With DD-r2SCANH with spin-orbit coupling, we obtain for WTeO6 (space group R-3) an excess of the least direct gap over the band gap by DD-r2SCANH of 0.45 eV. Calculations on AgBrF4 (space group C2/m) with DD-r2SCANH with spin-orbit coupling yield an excess of the least direct gap over the band gap by DD-r2SCANH of 0.18 eV.